Computed values

Within rev-vdW-DF2, atomic F on the Si-terminated CoSi2(111) surface (2.0 F atoms/nm², most stable site) is found to have a F local vibrational mode (LVM) frequency, lowest of three, host frozen of 62 cm-1, a second lowest of the three F normal-mode frequencies in a rigid host of 77 cm-1 and a wavenumber ν̃ of the highest of three localised fluorine vibrations in a static lattice of 604 cm-1.

Ni/Si-terminated NiSi(111) with F in a subsurface interstitial position (axes b < a < c, 1.3 F atoms/nm², most stable site up to 2.15 Å deep) was studied in rev-vdW-DF2 (remark: a host atom moved far off its site; metastable, as a structure with a displaced host atom lies lower), where its F local vibrational mode (LVM) frequency, lowest of three, host frozen equals 178 cm-1, its second lowest of the three F normal-mode frequencies in a rigid host equals 208 cm-1 and its wavenumber ν̃ of the highest of three localised fluorine vibrations in a static lattice equals 306 cm-1.